LaAlO3 (I4/mcm) (at 2 GPa) was studied in r2SCAN meta-GGA (remark: doubtful: it includes the strain energy of another functional's geometry), where its enthalpy difference with respect to the Imma structure equals 0.090 meV atom⁻¹.

the tin silicide SnSi2 (I4/mmm, tetragonal) (at 3 GPa) was studied in GFN1-xTB (tight binding), where its enthalpy difference with respect to the Imma structure equals 22.92 meV atom⁻¹.